{"compound": "Pd3La3Ge", "space_group": "No. 44", "system": "(010) surface, thickness t = 10.8 Å", "method": "r²SCAN", "surface energy [J/m2]": 1.09}
{"compound": "MgZr12Al3", "space_group": "P4/mmm", "system": "Pb substituting for Al (site 2 of 2), 1 in 6", "method": "r2SCAN+rVV10", "remark": "doubtful: it includes the strain energy of another functional's geometry", "substitution energy [eV]": 0.31}
{"compound": "LaRhNiSnSb", "space_group": "P4/nmm", "system": "(100) surface, 8.8 Å film", "method": "r²SCAN", "calculated band gap [eV]": 0.00}
{"compound": "L12 Fe3Ga", "space_group": "Pm-3m", "system": "Pd substituting for Fe, 1 in 24", "method": "mBEEF", "remark": "doubtful: it includes the strain energy of another functional's geometry", "substitution energy [eV]": -0.07}